[DFT (LDA)] RuMnSe4 (space group Cmmm) (remark: doubtful: it includes the strain energy of another functional's geometry): formation enthalpy = -0.1 eV per atom
[AM05] lanthanum copper oxyselenide (LaCuOSe) (space group P4/nmm, tetragonal) (remark: doubtful: it includes the strain energy of another functional's geometry): formation enthalpy = -2.0 eV per atom
[PET-OMAD-S (machine-learned potential)] Ag2LaPS4 (space group C2/m): formation enthalpy = -0.6 eV per atom
[DFT-PBE] ScNbP2Cl2 (space group P-6m2, hexagonal) (remark: doubtful: it includes the strain energy of another functional's geometry): formation enthalpy = -0.5 eV per atom
[DFT-PBEsol] PbMgSSe (space group P-6m2, hexagonal) (remark: doubtful: it includes the strain energy of another functional's geometry): formation enthalpy = -0.7 eV per atom
[DFT-PBEsol] Al7P4As3 (space group Cm, monoclinic): formation enthalpy = -0.5 eV per atom
[revPBE] V4HCl (space group P-1, triclinic): formation enthalpy = 0.1 eV per atom
[MACE-MPA-0 (machine-learned potential)] Nb6InSn (space group Pm-3): formation enthalpy = -0.1 eV per atom
[DFT (LDA)] W2MoReSe8 (space group Pm): formation enthalpy = -0.4 eV per atom
[LAK] ordered Si0.5Ge0.5 (space group I-4m2, tetragonal): formation enthalpy = 0.6 eV per atom
[DFT-PBEsol] Lu3ZrP4 (space group Pm-3m, cubic): formation enthalpy = -1.6 eV per atom
[PET-OMat-S (machine-learned potential)] TiMoSi4 (space group Amm2, orthorhombic): formation enthalpy = -0.4 eV per atom